Calculated properties

compound, space group, system, theory, result
Hf3CN2, P21/m, "+2% (001) biaxial strain, out-of-plane dimension fixed", PET-OMAD-S (machine-learned potential), energy relative to the unstrained structure 16.26 meV atom⁻¹; mean in-plane normal stress in the tension-positive convention 10.73 GPa
CdZn3S4, P3m1, shear strain of +2.25% between the [0001] and [11-20] directions, MACE-MPA-0 (machine-learned potential), energy relative to the unstrained structure 0.718 meV atom⁻¹; tangential stress 0.473 GPa
rock salt SnTe, -, -1% isotropic strain within the (001) plane, PBEsol, energy relative to the unstrained structure 2.835 meV atom⁻¹; mean in-plane normal stress in the tension-positive convention -1.489 GPa
MgCdS2, P3m1, +4.5% uniaxial strain along [11-20], BLYP, energy relative to the unstrained structure 8.236 meV atom⁻¹; uniaxial tensile stress (negative in compression) 2.256 GPa
CdHgZn2Te4, I-4, "+2.25% strain along the [110] axis, no transverse cell relaxation", PBEsol, energy relative to the unstrained structure 3.345 meV atom⁻¹; uniaxial tensile stress (negative in compression) 1.624 GPa
MgZnGe2O6, R3, [0001] axis strained uniaxially by +1.6%, SevenNet-0 (machine-learned potential), energy relative to the unstrained structure 1.707 meV atom⁻¹; uniaxial tensile stress (negative in compression) 3.334 GPa
MoGeSi, I4mm, +2.4% isotropic strain within the (001) plane, LDA, energy relative to the unstrained structure 21.46 meV atom⁻¹; mean in-plane normal stress in the tension-positive convention 10.14 GPa
PbSbS2Br, C2/m, [100] axis strained uniaxially by -1%, WC, energy relative to the unstrained structure 0.346 meV atom⁻¹; uniaxial tensile stress (negative in compression) -0.387 GPa
EuZn2CSe, P3m1, -3% isotropic strain within the (0001) plane, MACE-MPA-0 (machine-learned potential), energy relative to the unstrained structure 13.08 meV atom⁻¹; mean in-plane normal stress in the tension-positive convention -4.047 GPa
L12 MgAg3, Pm-3m, +0.5% biaxial strain in the (001) plane, EAM (force field), energy relative to the unstrained structure 0.123 meV atom⁻¹; mean in-plane normal stress in the tension-positive convention 0.210 GPa
HfPtS2Se2, P2/m, shear strain of +1.12% between the [001] and [010] directions, PBE+D3(BJ), energy relative to the unstrained structure 0.256 meV atom⁻¹; tangential stress 0.379 GPa
Sn2GePb5, P3m1, [0001] axis strained uniaxially by +0.75%, PET-OMat-S (machine-learned potential), energy relative to the unstrained structure 0.303 meV atom⁻¹; uniaxial tensile stress (negative in compression) 0.326 GPa